| Formula | Symmetry | System | Functional | Remark | Result |
|---|---|---|---|---|---|
| adsorbate-free RuAl(110) | - | ordered monolayer of the amine C12H27N (R-NH2 → RNH2*, R = dodecyl), areal density 5.32 nm⁻², 2-molecule supercell | r2SCAN+rVV10 on rev-vdW-DF2 geometries | not checked against measurements; r2SCAN+rVV10's magnetism here may be an artefact | energy of reaction per attached molecule starting from the unfunctionalised substrate and the gas (negative if downhill) -1.95 eV; Φ_bare 4.81 eV |
| LuSi | Cmcm | randomly placed Si atoms on Lu sites, 6.2 per 100 lattice sites, or 12% of the Lu sites | PBEsol | many defects may have changed form on relaxing | d_min(Lu–Lu) 3.34 Å; minimum interatomic distance r_min for Lu-Si pairs 2.69 Å; d_min(Si–Si) 2.23 Å |
| amorphous In-Ga-Zn oxide (In:Ga:Zn = 10:1:1) | - | In atom (bonded to 5 O; 3.27 Å from the defect) at an O vacancy with one H 2.5 Å away (charge -1; as H on metal; the missing O was bonded to 3 In and 1 Ga; the metals nearest to the vacant site are Ga at 1.6 Å, In at 2.1 Å, In at 2.2 Å, In at 2.4 Å and In at 3.6 Å) | LAK on r2SCAN geometries | such values missed their lab check, which had only other elements; a learned potential made the glass; the structure isn't a minimum in HSE06; metals trap two of the electrons, and in HSE06 such forms are almost never as stable as charge +1 | ¹¹⁵In NMR quadrupolar coupling parameter C_Q 158 MHz |
| amorphous Ga-Zn oxide (Ga:Zn = 1:5) | - | Zn atom (with a share of the trapped electrons; neighbours O at 1.94, 1.98 and 2.46 Å; nearest metal Ga at 2.42 Å; 1.51 Å from the defect) at an O vacancy with one H 2.8 Å away (charge -1; as H on metal; the missing O was bonded to 1 Ga and 2 Zn; the metals nearest to the vacant site are Zn at 1.5 Å, Ga at 1.6 Å, Zn at 1.9 Å, Zn at 3.2 Å and Zn at 3.5 Å) | LAK on r2SCAN geometries | such values missed their lab check; a learned potential made the glass; metals trap two of the electrons, and in HSE06 such forms are almost never as stable as charge +1 | QCC C_Q for Zn-67 24.8 MHz; asymmetry parameter of the nuclear quadrupole interaction 0.05 |
| bare TiC(100) | - | ordered monolayer of the amine C8H19N (R-NH2 → RNH2*, R = octyl), 4.29 molecules per nm², 2 per cell | r2SCAN+rVV10 on rev-vdW-DF2 geometries | this kind of calculation missed its lab check; such changes were mostly too negative | coating-induced work function change -2.21 eV |
| subsurface interstitial F under the N-terminated ε-TaN(10-11) surface | - | the most weakly bound atom of an adsorbed layer of 9.5 F atoms/nm² (8 per cell), with the others left on the surface, most stable site up to 2.15 Å deep | BEEF-vdW on rescaled rev-vdW-DF2 geometries | the same calculation in rev-vdW-DF2 missed its lab check on pure metals; metastable, as a structure with another adatom moved lies lower | energy with respect to surface-adsorbed F 2.89 eV |
| Mn diffusion along the coincidence interface of Cu(111) with bcc Ta(110) | - | 14:10 coincidence cell, rotation angle 10.2°, Ta strained by 3.1% and -2.7% | RPBE | the same calculation in r2SCAN missed its lab check; an idealized interface; may depend on the cell's width | activation energy Q for diffusion parallel to [-101], incl. any defect formation 1.49 eV; activation energy Q for diffusion parallel to [1-21], incl. any defect formation 1.49 eV; activation energy difference relative to bulk diffusion, along the easiest direction -0.16 eV; minimum Qgb plus segregation energy, relative to lattice diffusion -0.27 eV |
| gaseous MoO(OEt) | - | name: ethoxooxomolybdenum | G0W0@ωB97X-D3(BJ)//ωB97X-D3(BJ) | not checked against measurements | BE of occupied level 13 (levels counted from the highest, degeneracies grouped) 15.1 eV; BE of occupied level 14 (levels counted from the highest, degeneracies grouped) 16.4 eV; BE of occupied level 15 (levels counted from the highest, degeneracies grouped) 16.5 eV; BE of occupied level 16 (levels counted from the highest, degeneracies grouped) 20.8 eV; BE of occupied level 17 (levels counted from the highest, degeneracies grouped) 24.3 eV; BE of occupied level 18 (levels counted from the highest, degeneracies grouped) 27.3 eV |
| splitting of AlH(CH3)2* into AlH(CH3)* and CH3* on the aluminum-terminated (110) face of Al3Ta already carrying 17.9 adsorbed tantalum atoms per square nanometer | - | surface cell area 1.4 nm² | harmonic transition-state theory on optB88-vdW//rev-vdW-DF2 | the same calculation in rev-vdW-DF2 missed its lab check on clean surfaces' barriers; the barrier may be too high, as the path starts above the reactants' lowest state; further bonds break past the saddle | log10 of the reactive sticking coefficient at 300 °C 0.0 |
| 4-atom Fe cluster on the bare MgO(100) surface | - | lowest-energy geometry found, no chemical reaction with the support | HSE06+D3(BJ)//r2SCAN+rVV10 | the same calculation in r2SCAN+rVV10 missed its lab check; a larger cell may hold a lower, longer shape | per-atom dissociation energy of the supported cluster into isolated adatoms 0.43 eV; per-atom atomisation energy of the adsorbed cluster into gas-phase atoms, leaving the clean slab 1.87 eV; energy required to break up into separate 2- and 2-atom clusters on the surface 2.10 eV |
| single Al adatom on diamond(111):H with every top C atom bearing one H | - | - | transition-state theory on HSE06//r2SCAN+rVV10 | the same calculation in r2SCAN+rVV10 missed its lab check on barriers; a lower point lies beside this saddle; the prefactor is assumed, and may be tenfold off; only a scale, as the barrier is under 3 kT | adatom hop rate per path along the easy diffusion direction at 25 °C 6.2e+12 s⁻¹; adatom hop rate per path along the easy diffusion direction at 100 °C 7.8e+12 s⁻¹; adatom hop rate per path along the easy diffusion direction at 250 °C 1.1e+13 s⁻¹; adatom hop rate per path along the easy diffusion direction at 400 °C 1.4e+13 s⁻¹ |
| β-Ga2O3 | C2/m | Cd on Ga's site, charge 0, spin 1/2, on the Ga site with 6 O at a mean 2.00 Å, about C1 symmetry, nucleus: O with 2 Ga at 1.81 to 1.90 Å and 1 Cd at 2.17 Å, 3.42 Å from the atom with the most spin | r2SCAN on HSE06 geometries | in a test radical the isotropic part was over 25% off the all-electron value | isotropic ¹⁷O hyperfine constant A_iso -7.93 MHz; ¹⁷O anisotropic hfi parameter (A∥ − a)/2 -11.8 MHz |